Calculated properties

Within r²SCAN, an O atom (bonded to 1 In and 2 Ga; 3.06 Å from the defect) at an O vacancy holding one H (charge +1; as H on metal; the missing O was bonded to 1 In and 2 Ga; nearest metals Ga at 1.8 Å, Ga at 2.2 Å, In at 2.3 Å, In at 3.2 Å and Ga at 3.2 Å) in amorphous In-Ga oxide (In:Ga = 3:1) (remark: such values missed their lab check; a learned potential made the glass; the sign means little, as η is near 1) is found to have a ¹⁷O quadrupole coupling C_Q (eQV_zz/h) of -4.24 MHz and an EFG tensor asymmetry of 0.92.
Within HSE06 on r²SCAN geometries, an O atom (bonded to 2 Ga and 1 Zn; 2.88 Å from the defect) at an O vacancy holding one H (charge +1; as H on metal; the missing O was bonded to 2 In and 1 Ga; nearest metals Ga at 1.9 Å, In at 2.4 Å, In at 2.9 Å, Zn at 3.3 Å and Zn at 4.0 Å) in low-density a-InGaZnO₄ model with ρ = 4.75 g·cm⁻³ (remark: such values missed their lab check; a learned potential made the glass) is found to have a ¹⁷O quadrupole coupling C_Q (eQV_zz/h) of 4.72 MHz.
Within LAK on r²SCAN geometries, an O atom (bonded to 1 In, 1 Ga and 1 Zn at 1.84 to 2.07 Å) in amorphous 1:3:2 indium-gallium-zinc oxide (pristine structure from quench run 4) (remark: such values missed their lab check; a learned potential made the glass) is found to have a ¹⁷O quadrupole coupling C_Q (eQV_zz/h) of 4.61 MHz.
An O atom (bonded to 2 Ga and 1 Zn at 1.84 to 1.87 Å) in amorphous 2:3:1 indium-gallium-zinc oxide (pristine structure from quench run 2) was studied in LAK on r²SCAN geometries (remark: such values missed their lab check; a learned potential made the glass), where its ¹⁷O quadrupole coupling C_Q (eQV_zz/h) equals 5.17 MHz.
An O atom (bonded to 2 In and 2 Zn at 1.94 to 2.14 Å) in amorphous In-Ga-Zn oxide (In:Ga:Zn = 5:1:3) (defect-free, quenched sample 3) was studied in r²SCAN (remark: such values missed their lab check; a learned potential made the glass), where its ¹⁷O quadrupole coupling C_Q (eQV_zz/h) equals 2.15 MHz and its EFG tensor asymmetry equals 0.42.
Within r²SCAN, an O atom (bonded to 3 In and 1 Zn; 2.44 Å from the defect) at interstitial H (charge -1; as a hydroxyl; nearest metals In at 2.3 Å, Zn at 2.4 Å, In at 2.5 Å, Zn at 2.5 Å and In at 2.7 Å) in amorphous 4:1:1 indium-gallium-zinc oxide (remark: such values missed their lab check; a learned potential made the glass; it may ionize in a larger cell; metals trap two of the electrons, and in HSE06 such forms are almost never as stable as charge +1) is found to have a ¹⁷O quadrupole coupling C_Q (eQV_zz/h) of 1.78 MHz and an EFG tensor asymmetry of 0.87.
An O atom (bonded to 3 In and 1 Ga; 3.89 Å from the defect) at interstitial H (charge +1; as a hydroxyl; nearest metals In at 2.6 Å, In at 2.7 Å, In at 2.7 Å, In at 3.0 Å and Ga at 3.0 Å) in amorphous ternary oxide containing indium and gallium in a mole ratio of 1 to 1 was studied in r²SCAN (remark: such values missed their lab check; a learned potential made the glass; includes a lasting rearrangement of the glass), where its ¹⁷O quadrupole coupling C_Q (eQV_zz/h) equals 2.43 MHz and its EFG tensor asymmetry equals 0.84.
An O atom (bonded to 4 Zn; 3.17 Å from the defect) at interstitial H (charge +1; as a hydroxyl; nearest metals Zn at 2.3 Å, Ga at 2.4 Å, Ga at 2.8 Å, Zn at 3.0 Å and Zn at 3.1 Å) in amorphous ternary oxide containing gallium and zinc in a mole ratio of 1 to 2 was studied in LAK on r²SCAN geometries (remark: such values missed their lab check; a learned potential made the glass; includes a lasting rearrangement of the glass), where its ¹⁷O quadrupole coupling C_Q (eQV_zz/h) equals -1.42 MHz.
An O atom (bonded to 3 In and 1 Zn; 3.23 Å from the defect) at an O vacancy holding one H (charge +1; as H on metal; the missing O was bonded to 1 In and 2 Ga; nearest metals In at 1.9 Å, Ga at 2.4 Å, Ga at 2.7 Å, Zn at 3.2 Å and Zn at 3.3 Å) in amorphous In-Ga-Zn oxide (In:Ga:Zn = 2:1:1) was studied in LAK on r²SCAN geometries (remark: such values missed their lab check; a learned potential made the glass), where its ¹⁷O quadrupole coupling C_Q (eQV_zz/h) equals 1.31 MHz.
An O atom (bonded to 1 In and 3 Zn; 2.87 Å from the defect) at interstitial H (charge -1; as a hydroxyl; nearest metals In at 2.5 Å, Zn at 2.7 Å, Zn at 2.7 Å, Zn at 2.7 Å and Zn at 2.7 Å) in amorphous 1:1:4 indium-gallium-zinc oxide was studied in r²SCAN (remark: such values missed their lab check; a learned potential made the glass; metals trap two of the electrons, and in HSE06 such forms are almost never as stable as charge +1; includes a lasting rearrangement of the glass), where its ¹⁷O quadrupole coupling C_Q (eQV_zz/h) equals -3.45 MHz and its EFG tensor asymmetry equals 0.18.
Within LAK on r²SCAN geometries, an O atom (bonded to 1 In, 1 Ga and 2 Zn; 3.82 Å from the defect) at an O vacancy holding one H (charge +1; as H on metal; the missing O was bonded to 3 Ga; nearest metals Ga at 1.8 Å, Ga at 2.3 Å, Ga at 2.8 Å, Ga at 3.0 Å and Ga at 3.1 Å) in amorphous 1:4:1 indium-gallium-zinc oxide (remark: such values missed their lab check; a learned potential made the glass) is found to have a ¹⁷O quadrupole coupling C_Q (eQV_zz/h) of -2.72 MHz.
Within HSE06 on r²SCAN geometries, an O atom (bonded to 1 In, 1 Ga and 2 Zn; 2.77 Å from the defect) at an O vacancy holding one H (charge -1; as H on metal; the missing O was bonded to 2 In and 1 Zn; nearest metals Ga at 1.1 Å, Zn at 1.8 Å, Zn at 2.0 Å, In at 3.3 Å and Zn at 3.4 Å) in amorphous In-Ga-Zn oxide (In:Ga:Zn = 3:1:1) (remark: such values missed their lab check; a learned potential made the glass; it may ionize in a larger cell; metals trap two of the electrons, and in HSE06 such forms are almost never as stable as charge +1) is found to have a ¹⁷O quadrupole coupling C_Q (eQV_zz/h) of 3.40 MHz.
An O atom (bonded to 2 In and 1 Ga; 2.50 Å from the defect) at interstitial H (charge -1; as H on metal; nearest metals In at 1.8 Å, Ga at 1.9 Å, Ga at 3.2 Å, In at 3.3 Å and Ga at 3.7 Å) in amorphous ternary oxide containing indium and gallium in a mole ratio of 1 to 2 was studied in r²SCAN (remark: such values missed their lab check; a learned potential made the glass; usually not the lowest form at this charge), where its ¹⁷O quadrupole coupling C_Q (eQV_zz/h) equals 6.11 MHz and its EFG tensor asymmetry equals 0.30.
An O atom (bonded to 4 Zn; 2.64 Å from the defect) at an O vacancy (charge 0; the missing O was bonded to 1 In and 3 Zn; nearest metals Zn at 1.7 Å, Zn at 1.8 Å, Zn at 2.1 Å, In at 2.2 Å and Zn at 2.9 Å) in amorphous ternary oxide containing indium and zinc in a mole ratio of 1 to 5 was studied in LAK on r²SCAN geometries (remark: such values missed their lab check; a learned potential made the glass; it may ionize in a larger cell), where its ¹⁷O quadrupole coupling C_Q (eQV_zz/h) equals 2.82 MHz.
Within HSE06 on r²SCAN geometries, an O atom (neighbours Zn at 1.97 Å (which has 4 O), Zn at 2.00 Å (4 O), In at 2.08 Å (5 O), In at 2.37 Å (5 O); 2.54 Å from the defect) at an O vacancy holding two H (charge 0; as two H on metals; the missing O was bonded to 3 In and 1 Zn; nearest metals In at 2.1 Å, Zn at 2.1 Å, In at 2.2 Å, In at 2.6 Å and Zn at 2.9 Å) in amorphous In-Zn oxide (In:Zn = 1:3) (remark: such values missed their lab check; a learned potential made the glass) is found to have a ¹⁷O quadrupole coupling C_Q (eQV_zz/h) of -3.56 MHz and an EFG tensor asymmetry of 0.65.
Within r²SCAN with semicore states, an O atom (bonded to 3 Ga at 1.85 to 1.91 Å) (the lower in coupling of 2 such) in amorphous Ga₂O₃ (pristine structure from quench run 1) (remark: such values missed their lab check; a learned potential made the glass) is found to have a ¹⁷O quadrupole coupling C_Q (eQV_zz/h) of 5.35 MHz.
An O atom (bonded to 3 Ga; 3.12 Å from the defect) at an O vacancy holding two H (charge 0; as two H on metals; the missing O was bonded to 3 Ga; nearest metals Ga at 1.6 Å, Ga at 2.0 Å, Ga at 2.1 Å, Ga at 3.5 Å and Ga at 3.5 Å) in amorphous ternary oxide containing gallium and zinc in a mole ratio of 5 to 1 was studied in r²SCAN (remark: such values missed their lab check; a learned potential made the glass), where its ¹⁷O quadrupole coupling C_Q (eQV_zz/h) equals 5.29 MHz and its EFG tensor asymmetry equals 0.58.
An O atom (bonded to 2 In and 2 Ga; 2.37 Å from the defect) at an O vacancy holding two H (charge +2; as one H on metal and a hydroxyl; the missing O was bonded to 2 In, 1 Ga and 1 Zn; nearest metals Zn at 2.0 Å, Ga at 2.1 Å, In at 2.5 Å, In at 2.9 Å and Ga at 3.2 Å) in amorphous 1:2:1 indium-gallium-zinc oxide was studied in HSE06 on r²SCAN geometries (remark: such values missed their lab check; a learned potential made the glass), where its ¹⁷O quadrupole coupling C_Q (eQV_zz/h) equals -3.60 MHz.
An O atom (bonded to 4 Zn; 2.76 Å from the defect) at an O vacancy holding two H (charge +2; as one H on metal and a hydroxyl; the missing O was bonded to 1 In and 3 Zn; nearest metals Zn at 1.8 Å, In at 2.0 Å, Zn at 2.4 Å, Zn at 2.4 Å and In at 3.6 Å) in amorphous 5:1:6 indium-gallium-zinc oxide was studied in HSE06 on r²SCAN geometries (remark: such values missed their lab check; a learned potential made the glass; includes a lasting rearrangement of the glass), where its ¹⁷O quadrupole coupling C_Q (eQV_zz/h) equals 2.41 MHz.
An O atom (bonded to 3 In and 1 Zn; 3.30 Å from the defect) at an O vacancy (charge 0; the missing O was bonded to 3 In; nearest metals In at 1.5 Å, In at 1.9 Å, In at 2.6 Å, In at 3.0 Å and In at 3.5 Å) in amorphous In-Ga-Zn oxide (In:Ga:Zn = 10:1:1) was studied in HSE06 on r²SCAN geometries (remark: such values missed their lab check; a learned potential made the glass), where its ¹⁷O quadrupole coupling C_Q (eQV_zz/h) equals -2.83 MHz.
An O atom (bonded to 1 Ga and 3 Zn; 2.72 Å from the defect) at an O vacancy holding one H (charge -1; as H on metal; the missing O was bonded to 2 Ga and 1 Zn; nearest metals Ga at 1.7 Å, Zn at 1.8 Å, Ga at 2.5 Å, Zn at 3.1 Å and Zn at 3.3 Å) in amorphous ternary oxide containing gallium and zinc in a mole ratio of 1 to 5 was studied in r²SCAN (remark: such values missed their lab check; a learned potential made the glass; metals trap two of the electrons, and in HSE06 such forms are almost never as stable as charge +1; the sign means little, as η is near 1), where its ¹⁷O quadrupole coupling C_Q (eQV_zz/h) equals -2.38 MHz and its EFG tensor asymmetry equals 0.92.
An O atom (bonded to 3 In; to 4 In without the defect; 1.99 Å from the defect) at an O vacancy (charge +2; the missing O was bonded to 4 In; nearest metals In at 2.0 Å, In at 2.4 Å, In at 2.5 Å, In at 2.7 Å and In at 3.2 Å) in amorphous In₂O₃ was studied in LAK on r²SCAN geometries (remark: such values missed their lab check; a learned potential made the glass; includes a lasting rearrangement of the glass), where its ¹⁷O quadrupole coupling C_Q (eQV_zz/h) equals 4.39 MHz.
An O atom (bonded to 2 In and 1 Ga; 3.34 Å from the defect) at an O vacancy holding one H (charge -1; as H on metal; the missing O was bonded to 2 In and 2 Zn; nearest metals In at 1.3 Å, In at 1.7 Å, In at 2.8 Å, Zn at 3.8 Å and Ga at 3.8 Å) in amorphous In-Ga-Zn oxide (In:Ga:Zn = 3:1:2) was studied in HSE06 on r²SCAN geometries (remark: such values missed their lab check; a learned potential made the glass; metals trap two of the electrons, and in HSE06 such forms are almost never as stable as charge +1), where its ¹⁷O quadrupole coupling C_Q (eQV_zz/h) equals 5.19 MHz.
An O atom (bonded to 4 In; 2.67 Å from the defect) at an O vacancy holding one H (charge +1; as H on metal; the missing O was bonded to 3 In and 1 Zn; nearest metals In at 2.0 Å, Zn at 2.5 Å, In at 2.6 Å, In at 2.8 Å and In at 3.0 Å) in amorphous ternary oxide containing indium and zinc in a mole ratio of 5 to 1 was studied in LAK on r²SCAN geometries (remark: such values missed their lab check; a learned potential made the glass), where its ¹⁷O quadrupole coupling C_Q (eQV_zz/h) equals -2.27 MHz.